Computed values

a pseudomorphic Re film on the bare cubic TaN(100) surface was studied in r2SCAN+rVV10 (remark: this method missed its lab check on wetting; depends on the slab's thickness, as the crystal is unstable; includes a change of the substrate itself; a soft, vacancy-free slab, unlike the real crystal), where its energy per atom to add monolayer 2 from the unstrained bulk metal equals -0.55 eV.
P substituting for Si next to P substituting for Si in sinoite (Si2N2O) (charge +1, spin 1/2, about C1 symmetry, nucleus: N with 1 P at 1.67 Å and 2 Si at 1.75 Å, 1.67 Å from the atom with the most spin) was studied in HSE06 (remark: this charge is never the stable one), where its principal ¹⁴N hyperfine value (smallest in size) equals 25.6 MHz, its principal ¹⁴N hyperfine value (middle in size) equals 26.0 MHz, its principal ¹⁴N hyperfine value (largest in size) equals 36.4 MHz and its core-polarization part of the isotropic ¹⁴N hyperfine coupling equals -2.72 MHz.
OH⁻-induced rupture of the Si–Si bond in the model SiGe cluster Si(OH)3-Si(SiH3)2GeH3 in water (3 additional explicit water molecules, 1 M etchant, associative mechanism) was studied in r2SCAN-D4/SMD//B3LYP-D4 (remark: this method missed its lab check; in ωB97M-V/SMD it lies below a neighboring minimum, so is no barrier from that side), where its Gibbs energy of the second transition state relative to the separated reactants (Si-Si breaks, 25 °C) equals 5.8 kJ/mol.
CH3CHCH2 adsorbed on Ir(211) with a precoverage of 7.3 CO nm⁻² (lateral cell area: 1.09 nm²) was studied in optB88-vdW//rev-vdW-DF2 (remark: the same calculation in rev-vdW-DF2 missed its lab check on clean surfaces; the layer rearranges into a higher form than its reference, and a lower one may exist; the layer has a lower arrangement that the search missed), where its adsorption energy (negative if bound) equals -1.49 eV and its change in adsorption energy from the clean surface (positive if weaker) equals 0.47 eV.
A surface Si atom (bonded to Si and 2 Ge, and to I of the adsorbate; 0.7 Å below the adsorbate-free surface's top heavy atom) beside intact adsorbed SiH2I2 on bare Si0.5Ge0.5(100), with buckled dimers (p(2×2)) (coverage 0.82 per nm²) was studied in PBEsol ΔSCF on r2SCAN+rVV10 geometries (remark: its lab check passed, but had no case like this; one random arrangement of the alloy; at best metastable, as a reacted form is lower), where its core-level Si 2p3/2 binding energy (from the vacuum level of the adsorbate-free surface, calibrated to one measured line) equals 104.72 eV and its core-level Si 2p3/2 binding-energy shift (relative to the substrate's own line) equals 0.42 eV.
As_Ga defect close to the pseudomorphic In0.5Ga0.5As-on-InP(001) interface (depth 8.1 Å in In0.5Ga0.5As from interface 1, 4 As nearest neighbours) was studied in r²SCAN (remark: one site in one model; one charge is only metastable; the same calculation in HSE06 missed its lab check), where its transition level above valence band of In0.5Ga0.5As (+2/+1) equals -0.06 eV and its transition level above valence band of In0.5Ga0.5As (+1/0) equals 0.23 eV.
Sr substituting for Hf next to Sr substituting for Hf in ordered Hf0.5Zr0.5O2 in #7 (polar orthorhombic phase, Hf and Zr in alternate (001) planes, charge -1, spin 1/2, about C1 symmetry, nucleus: O with 1 O at 2.06 Å, 2 Hf at 2.16 to 2.28 Å and 2 Zr at 2.16 to 2.38 Å, 2.06 Å from the atom with the most spin) was studied in PBEsol on HSE06 geometries (remark: this charge is never the stable one), where its isotropic ¹⁷O hyperfine coupling a equals -54.7 MHz, its axial ¹⁷O hyperfine coupling b (A∥ = a + 2b) equals -55.5 MHz, its quadrupole coupling eQVzz/h of ¹⁷O equals -5.10 MHz and its net spin on the atom (in its Voronoi cell) equals 0.350 electrons.
Within PBEsol on HSE06 geometries, Ta substituting for Hf next to C substituting for O in monoclinic HfO2 (charge +2, spin 1/2, on the O site with 3 Hf at a mean 2.08 Å, about C1 symmetry, nucleus: Ta with 6 O at 1.98 to 2.19 Å and 1 C at 2.05 Å, part of the defect, 2.05 Å from the atom with the most spin) (remark: transition-metal guests' couplings missed their lab check; much of the isotropic part may be the PAW potential's error; the PAW potential made test molecules' isotropic parts too large; the orbital term is left out, and may be large; the isotropic part lacks core polarization) is found to have an isotropic ¹⁸¹Ta hyperfine coupling a of 6.59 MHz.
An O atom (bonded to 3 In; 3.33 Å from the defect) at two interstitial H from a split H2 (charge 0; as one H on metal and a hydroxyl; the metals nearest to either H are In at 1.7 Å, Zn at 2.5 Å, Ga at 2.6 Å, In at 2.6 Å and Ga at 3.0 Å) in amorphous In-Ga-Zn-O (In:Ga:Zn = 2:1:1) was studied in r²SCAN (remark: not checked against measurements; a learned potential made the glass; the structure isn't a minimum in HSE06; with the core hole its sign may differ), where its initial-state O 1s binding-energy shift (relative to its element's mean in the defect-free film) equals -0.06 eV and its initial-state O 1s binding-energy shift (relative to the same atom without the defect) equals 0.25 eV.
A Ga atom (bonded to 4 O; 3.92 Å from the defect) at an O vacancy holding one H (charge -1; as H on metal; the missing O was bonded to 4 Zn; nearest metals Zn at 1.8 Å, Zn at 1.8 Å, Zn at 2.0 Å, Zn at 2.2 Å and Ga at 3.1 Å) in a-GaZnO (Ga:Zn = 1:2) was studied in r²SCAN (remark: not checked against measurements; a learned potential made the glass; it may ionize in a larger cell; metals trap two of the electrons, and in HSE06 such forms are almost never as stable as charge +1; without the cell's charged background, about 0.2 eV higher per unit of positive charge; with the core hole its sign may differ), where its initial-state Ga 1s binding-energy shift (relative to its element's mean in the defect-free film) equals -0.67 eV and its initial-state Ga 1s binding-energy shift (relative to the same atom without the defect) equals -0.07 eV.
Within r2SCAN+rVV10, non-polar orthorhombic (Pbcn) HfO2 with Si on 3.12% of the cation sites and Ce on 3.12% of the cation sites (stress-free, one quasi-random Hf30SiCeO64 cell) is found to have an effective coordination number of O of 2.9 and a mean bond length of O of 2.069 Å.
Within RPBE on r2SCAN+rVV10 geometries, a shorted capacitor of monoclinic (P21/c) Hf0.5Zr0.5O2 (001) between N-ended TiN(111) electrodes (8 cation planes thick, ordered alloy, clamped to the polar phase's lattice, twofold axis a along the polar phase's long axis, rock-salt TiN strained to fit the film, abrupt single-domain model) (remark: the same calculation in HSE06 missed its lab check; an electrode reconstructed) is found to have an electron barrier (mean of both interfaces) of 1.71 eV and a hole barrier (mean of both interfaces) of 2.20 eV.